4H-SiC [P6_3mc], Va(Si)-F(i) complex, Si(k) site, total magnetization 2 μ_B (q = -1) and 1 μ_B (q = -2) by HSE06 + one-dimensional multiphonon theory (remark: the spin is unsure; from an extrapolated curve; such values missed their lab check badly, and real capture can be far faster) → direct multiphonon capture cross-section at 300 K (electron capture at charge -1) 2.8e-18 cm², direct multiphonon capture cross-section at 150 K (electron capture at charge -1) 6.8e-19 cm², direct multiphonon capture cross-section at 450 K (electron capture at charge -1) 5.3e-18 cm², direct multiphonon capture coefficient at 300 K (electron capture at charge -1) 5.5e-11 cm³/s, activation energy of the capture cross-section near 300 K (electron capture at charge -1) 0.05 eV
diamond cubic Si [Fd-3m], Al(Si)-O(i) complex, net spin moment: 1 μB for charge 0, 0 μB for charge -1 by HISS + one-dimensional multiphonon theory with HSE06 coupling (remark: one charge is never the lowest (negative U); from an extrapolated curve; other routes probably dominate; such values missed their lab check badly, and real capture can be far faster) → direct multiphonon capture cross-section at 300 K (electron capture at charge 0) 1.1e-19 cm²
wurtzite ZnO [P63mc], Ag on Zn's site next to a vacancy of Zn, net spin 0 μB at charge -1 and 1 μB at charge -2 by HSE06 + one-dimensional multiphonon theory (remark: other routes probably dominate; depends on where the coupling is taken; such values missed their lab check badly, and real capture can be far faster) → direct multiphonon capture cross-section at 300 K (hole capture at charge -2) 1.3e-15 cm², direct multiphonon capture cross-section at 150 K (hole capture at charge -2) 1e-15 cm², direct multiphonon capture cross-section at 450 K (hole capture at charge -2) 2.2e-15 cm², direct multiphonon capture coefficient at 300 K (hole capture at charge -2) 1.2e-08 cm³/s, activation energy of the capture cross-section near 300 K (hole capture at charge -2) 0.02 eV
wurtzite AlN [P63mc], Pt on Al's site, net spin 2 μB at charge +1 and 3 μB at charge 0 by r2SCAN + one-dimensional multiphonon theory with HSE06 coupling (remark: depends on where the coupling is taken; such values missed their lab check badly, and real capture can be far faster) → direct multiphonon capture cross-section at 300 K (hole capture at charge 0) 4e-15 cm²
beta-Ga2O3 [C2/m], C on O's site next to a vacancy of O, on the O site with 3 Ga neighbours at a mean 1.91 Å and the O site with 4 Ga neighbours at a mean 2.01 Å, net spin 1 μB at charge +1 and 0 μB at charge 0, in a metastable form at charge +1 by DD-r2SCAN + one-dimensional multiphonon theory with HSE06 coupling (remark: one charge is never the lowest (negative U); other routes probably dominate; depends on where the coupling is taken; such values missed their lab check badly, and real capture can be far faster) → direct multiphonon capture cross-section at 300 K (electron capture at charge +1) 1.9e-17 cm²
β-Si3N4 [P6_3/m], C(Si)-Hf(Si) complex, net spin moment: 0 μB for charge -2, 1 μB for charge -3 by DD-r2SCAN + one-dimensional multiphonon theory with HSE06 coupling (remark: it has rearranged away from the named sites; from an extrapolated curve; the repulsion is overstated; such values missed their lab check badly, and real capture can be far faster) → direct multiphonon capture cross-section at 300 K (electron capture at charge -2) 1.4e-21 cm²
wurtzite GaN [P63mc], Ca on Ga's site next to a vacancy of Ga, net spin 2 μB at charge -2 and 1 μB at charge -3 by HISS + one-dimensional multiphonon theory with HSE06 coupling (remark: one charge is never the lowest (negative U); the pair isn't bound at some charges; from an extrapolated curve; other routes probably dominate; such values missed their lab check badly, and real capture can be far faster) → direct multiphonon capture cross-section at 300 K (hole capture at charge -3) 3.7e-23 cm²
zinc blende GaP, Re(Ga), net spin moment: 0 μB for charge 0, 1 μB for charge -1 by DD-r2SCAN + one-dimensional multiphonon theory with HSE06 coupling (remark: from an extrapolated curve; such values missed their lab check badly, and real capture can be far faster) → direct multiphonon capture cross-section at 300 K (electron capture at charge 0) 2.4e-17 cm²